Calculated properties

Q: What does LAK on r²SCAN geometries give for GaAs (F-43m) with Zr on 3.12% of the Ga sites (6.9×10²⁰ cm⁻³) (periodic array of neutral dopants, at the undoped r2SCAN lattice, no spin-orbit coupling) (remark: not checked against measurements)?
A: The net magnetisation per impurity atom is 1 μB, the spin magnetic moment at the Zr site is 0.55 μB and the magnetization on the sites adjacent to Zr is -0.06 μB.

Task: estimate the TASK on r²SCAN geometries result for 3C-SiC:O (F-43m, 1.56% of Si sites, [O] = 7.6×10²⁰ cm⁻³) (periodic array of neutral dopants, at the undoped r2SCAN lattice, site symmetry mm2, no spin-orbit coupling) (remark: not checked against measurements).
Answer: net magnetisation per impurity atom 2 μB, spin magnetic moment at the O site 0.14 μB and magnetization on the sites adjacent to O 0.85 μB

Task: estimate the TASK on r²SCAN geometries result for 3C-SiC:Cd (F-43m, 1.56% of Si sites, [Cd] = 7.6×10²⁰ cm⁻³) (periodic array of neutral dopants, at the undoped r2SCAN lattice, no spin-orbit coupling) (remark: not checked against measurements).
Answer: net magnetisation per impurity atom 2 μB, spin magnetic moment at the Cd site 0.20 μB and magnetization on the sites adjacent to Cd 0.71 μB

Task: estimate the HSE06 on r²SCAN geometries result for rutile GeO2 (P42/mnm) doped with W on 6.25% of the Ge sites (2.2×10²¹ cm⁻³) (periodic array of neutral dopants, at the undoped r2SCAN lattice, site symmetry mmm, no spin-orbit coupling) (remark: not checked against measurements; another form is close in energy, and other methods may prefer it).
Answer: net magnetisation per impurity atom 2 μB, spin magnetic moment at the W site 1.55 μB and magnetization on the sites adjacent to W 0.04 μB

Q: What does DFT (r2SCAN) give for ZnO (P63mc) with Tl on 1.39% of the Zn sites (5.9×10²⁰ cm⁻³) (periodic array of neutral dopants, at the undoped r2SCAN lattice, no spin-orbit coupling) (remark: not checked against measurements; its carriers are neither clearly free nor bound)?
A: The net magnetisation per impurity atom is 0.77 μB, the spin magnetic moment at the Tl site is 0.16 μB and the magnetization on the sites adjacent to Tl is 0.32 μB.

Q: What does HSE06 on r²SCAN geometries give for InGaZnO4 in the R3m structure with 11.1% V occupancy of the Zn positions (dopant density 1.4×10²¹ cm⁻³) (crystal with Ga and Zn in separate layers, periodic array of neutral dopants, at the undoped r2SCAN lattice, no spin-orbit coupling) (remark: not checked against measurements; unreliable, as the coarse k-mesh may polarize the carriers falsely)?
A: The net magnetisation per impurity atom is 2 μB, the spin magnetic moment at the V site is 1.86 μB and the magnetization on the sites adjacent to V is -0.01 μB.

Task: estimate the DFT (r2SCAN) result for F-43m InP containing 6.1×10²⁰ cm⁻³ of Pb_In defects (3.12% of In sites) (periodic array of neutral dopants, at the undoped r2SCAN+rVV10 lattice, no spin-orbit coupling) (remark: not checked against measurements; its carriers are neither clearly free nor bound).
Answer: net magnetisation per impurity atom 0.91 μB, spin magnetic moment at the Pb site 0.13 μB and magnetization on the sites adjacent to Pb 0.40 μB

Q: What does LAK on r²SCAN geometries give for GaAlAs2 in the P-4m2 structure with 6.25% substitution of Al by C (6.8×10²⁰ cm⁻³) (ordered alloy, periodic array of neutral dopants, at the undoped r2SCAN lattice, no spin-orbit coupling) (remark: not checked against measurements)?
A: The net magnetisation per impurity atom is 0.96 μB, the spin magnetic moment at the C site is 0.13 μB and the magnetization on the sites adjacent to C is 0.21 μB.

Q: What does HSE06 on r²SCAN geometries give for In2O3 (Ia-3) with Mn on 3.12% of the In sites (9.5×10²⁰ cm⁻³) (periodic array of neutral dopants, site beside 6 O, at the undoped r2SCAN lattice, site symmetry 2, no spin-orbit coupling) (remark: not checked against measurements; another form is close in energy, and other methods may prefer it)?
A: The net magnetisation per impurity atom is 4 μB, the spin magnetic moment at the Mn site is 3.84 μB and the magnetization on the sites adjacent to Mn is -0.02 μB.